* CaMnRhAs2 in F222: PBEsol (remark: doubtful: it relaxed to a cell whose proportions differ from the given one's by over 8%) volume 17 Å³ per atom